bare GaN(10$\bar{1}$0) surface, surface Ga atom (bonded to 3 N, and to N of the adsorbate; level with the adsorbate-free surface's top heavy atom; Ga-N 1.91 to 1.96 Å, Ga-adsorbate N 2.03 Å) beside the adsorbed product of the step NH3 → NH2* + H* (NH3 dissociates at a bond to H), coverage 1.01 per nm² / HSE06 ΔSCF on r2SCAN+rVV10 geometries (remark: its lab check passed, but had no case like this; its calibration, in a metal, may not carry over; the product may have lower forms) / Ga 2p3/2 core-level binding energy (CLBE, from the surface's pre-adsorption vacuum level, aligned to one measured peak) 1122.38 eV
clean (010) surface of β-Ga$_2$O$_3$, surface Ga atom (bonded to 5 O; 1.7 Å below the adsorbate-free surface's top heavy atom) beside reacted SiF4 (split into F3Si (on Ga and O) and F (on Ga)), coverage 0.73 per nm² / r2SCAN ΔSCF on r2SCAN+rVV10 geometries (remark: its lab check passed, but had no case like this; the surface is metastable, as it has a lower form; its calibration, in a metal, may not carry over; other products may be lower) / Ga 2p3/2 core-level binding energy (CLBE, from the surface's pre-adsorption vacuum level, aligned to one measured peak) 1123.87 eV
amorphous InGaZnO4 with 6.9 OH per nm², surface Ga atom (bonded to 3 O, and to N of the adsorbate; 1.1 Å below the adsorbate-free surface's top heavy atom) beside intact adsorbed SiH2(NEt2)2, coverage 0.43 per nm² / r2SCAN ΔSCF on r2SCAN+rVV10 geometries (remark: its lab check passed, but had no case like this; one small patch, and a learned potential made the glass; the surface is metastable, as it has a lower form; its calibration, in a metal, may not carry over; at best metastable, as a reacted form is lower; a bond of the surface opens) / Ga 2p3/2 core-level binding energy (CLBE, from the surface's pre-adsorption vacuum level, aligned to one measured peak) 1122.22 eV